Al2O3 (R-3c), corundum-type structure, in shear on (01-12) along [0-111], other stresses relaxed by r2SCAN → d_min(Al–O) at peak stress (neighbor pairs of the unstrained lattice) 1.78 Å, max. Al-O interatomic distance at max. stress (zero-strain neighbor list) 2.19 Å
gaseous Al(OAc)3⁺, doublet, rearranged, cation of: tris(acetato)aluminium by ωB97X-D3(BJ) → shortest Al–O distance 1.837 Å
gaseous Al(OiPr)2, name: diisopropoxoaluminium by ωB97X-D3(BJ) → distance from the Al centre to the nearest ligand O atom 1.693 Å, maximum Al–O distance (central atom to ligand) 1.699 Å, angle O-Al-O 119 degrees